First-principles data

We ran rev-vdW-DF2 on an ordered monolayer of the amine C8H19N (R-NH2 → RNH2*, R = octyl) on bare (10-10)-oriented AlN surface (2.59 molecules per nm², 2 per cell) (remark: this kind of calculation missed its lab check; such changes were mostly too negative; protons moved, so the layer isn't quite the equation's product) and found that its work function shift ΔΦ on coating (vacuum-level step, excluding band bending) is -0.95 eV.
When an ordered monolayer of the phosphonic acid C11H25O4P (R-PO(OH)2 → RPO3H* + H*, R = 11-hydroxyundecyl, H* on a surface anion) on rutile SnO2, clean (110) surface (4.66 molecules per nm², 2 per cell) is calculated with optB88-vdW on rev-vdW-DF2 geometries (remark: this kind of calculation missed its lab check; sensitive to the slab's thickness; such changes were mostly too negative; not every molecule is bonded to the surface; a proton has passed between the heads, so the equation gives their average form), the work function shift ΔΦ on coating (vacuum-level step, excluding band bending) is -1.01 eV.
We ran r²SCAN+rVV10 on rev-vdW-DF2 geometries on an ordered monolayer of the phosphonic acid C12H24F3O3P (R-PO(OH)2 → RPO3H* + ½ H2, R = 12,12,12-trifluorododecyl) on bare NiAl(110) (4.33 molecules per nm², 1 per cell) (remark: this kind of calculation missed its lab check; such changes were mostly too negative) and found that its work function shift relative to the uncoated surface is -0.29 eV.
When an ordered monolayer of the phosphonic acid C7H9O3P (R-PO(OH)2 → RPO3H* + H*, R = benzyl, H* on a surface anion) on bare anatase TiO2(101) (2.58 molecules per nm², 1 per cell) is calculated with rev-vdW-DF2 (remark: this kind of calculation missed its lab check; such changes were mostly too negative; protons moved, so the layer isn't quite the equation's product), the work function shift ΔΦ on coating (vacuum-level step, excluding band bending) is -0.44 eV.
We ran rev-vdW-DF2 on an ordered monolayer of the thiol C11H22S (R-SH → RS* + ½ H2, R = undec-10-enyl) on clean Ni(111) (5.5 molecules per nm², 2 per cell) (remark: this kind of calculation missed its lab check; such changes were mostly too negative) and found that its work function shift relative to the uncoated surface is -1.46 eV.
We ran r²SCAN+rVV10 on rev-vdW-DF2 geometries on an ordered monolayer of the thiol C12H26S (R-SH → RS* + H*, R = dodecyl, H* on a surface anion) on bare tetragonal SrTiO3(001), TiO2-ended (4.95 molecules per nm², 3 per cell) (remark: this kind of calculation missed its lab check; such changes were mostly too negative; protons moved, so the layer isn't quite the equation's product) and found that its work function shift ΔΦ on coating (vacuum-level step, excluding band bending) is -0.26 eV.
We ran rev-vdW-DF2 on an ordered monolayer of the aminosilane C10H17NSi (O-H* + R-SiMe2(NMe2) → O-SiMe2R* + HNMe2, R = phenyl) on α-Al2O3(1-102), hydroxylated with 4.1 singly coordinated (terminal) OH and 4.1 bridging OH per nm² (2.74 molecules per nm², 2 per cell) (remark: this kind of calculation missed its lab check; such changes were mostly too negative) and found that its work function shift ΔΦ on coating (vacuum-level step, excluding band bending) is 0.11 eV.
We ran optB88-vdW on rev-vdW-DF2 geometries on an ordered monolayer of the phosphonic acid C12H27O3P (R-PO(OH)2 → RPO3H* + ½ H2, R = dodecyl) on clean Nb(110) (5.21 molecules per nm², 2 per cell) (remark: this kind of calculation missed its lab check; such changes were mostly too negative; noisy by about 0.05 eV) and found that its work function shift relative to the uncoated surface is -2.35 eV.
When an ordered monolayer of the alcohol C10H5F17O (R-OH → RO* + ½ H2, R = 1H,1H,2H,2H-perfluorodecyl) on clean Pt(111) (2.5 molecules per nm², 1 per cell) is calculated with rev-vdW-DF2 (remark: this kind of calculation missed its lab check; such changes were mostly too negative), the work function shift relative to the uncoated surface is 0.14 eV.
When an ordered monolayer of the phosphonic acid C11H26NO3P (R-PO(OH)2 → RPO3H* + H*, R = 11-aminoundecyl, H* on a surface anion) on bare m-HfO2(001) surface (3.79 molecules per nm², 1 per cell) is calculated with rev-vdW-DF2 (remark: this kind of calculation missed its lab check; such changes were mostly too negative; the surface may rebuild to a lower form), the work function shift ΔΦ on coating (vacuum-level step, excluding band bending) is -2.46 eV.
When an ordered monolayer of the amine C8H19N (R-NH2 → RNH2*, R = octyl) on clean β-Mo2N (001) surface (3.69 molecules per nm², 2 per cell) is calculated with optB88-vdW on rev-vdW-DF2 geometries (remark: this kind of calculation missed its lab check; r2SCAN+rVV10's magnetism here may be an artefact; such changes were mostly too negative; noisy by about 0.05 eV), the work function shift relative to the uncoated surface is -2.13 eV.
When an ordered monolayer of the carboxylic acid C11H5F17O2 (R-COOH → RCOO* + ½ H2, R = 1H,1H,2H,2H-perfluorodecyl) on clean Au(111) (2.75 molecules per nm², 1 per cell) is calculated with rev-vdW-DF2 (remark: this kind of calculation missed its lab check; such changes were mostly too negative; without the herringbone reconstruction), the work function shift relative to the uncoated surface is 0.20 eV.
We ran r²SCAN+rVV10 on rev-vdW-DF2 geometries on an ordered monolayer of the phosphonic acid C12H24F3O3P (R-PO(OH)2 → RPO3H* + H*, R = 12,12,12-trifluorododecyl, H* on a surface anion) on bare m-ZrO2(-111) surface (4.51 molecules per nm², 2 per cell) (remark: this kind of calculation missed its lab check; such changes were mostly too negative; a proton has passed between the heads, so the equation gives their average form) and found that its work function shift ΔΦ on coating (vacuum-level step, excluding band bending) is 0.87 eV.
When an ordered monolayer of the phosphonic acid C10H6F17O3P (R-PO(OH)2 → RPO3H* + H*, R = 1H,1H,2H,2H-perfluorodecyl, H* on a surface anion) on unpassivated (10-10) face of wurtzite ZnO (2.98 molecules per nm², 1 per cell) is calculated with BEEF-vdW on rev-vdW-DF2 geometries (remark: this kind of calculation missed its lab check; such changes were mostly too negative), the work function shift ΔΦ on coating (vacuum-level step, excluding band bending) is 1.29 eV.
When an ordered monolayer of the phosphonic acid C4H11O3P (R-PO(OH)2 → RPO3H* + ½ H2, R = butyl) on clean Ru(10-10) (3.49 molecules per nm², 2 per cell) is calculated with r²SCAN+rVV10 on rev-vdW-DF2 geometries (remark: this kind of calculation missed its lab check; such changes were mostly too negative), the work function shift relative to the uncoated surface is -1.32 eV.
We ran optB88-vdW on rev-vdW-DF2 geometries on an ordered monolayer of the alkyne C12H5F17 (R-C≡CH → RCC* + ½ H2, R = 1H,1H,2H,2H-perfluorodecyl) on clean Ta(110) (3.26 molecules per nm², 1 per cell) (remark: this kind of calculation missed its lab check; such changes were mostly too negative; noisy by about 0.05 eV) and found that its work function shift relative to the uncoated surface is 0.58 eV.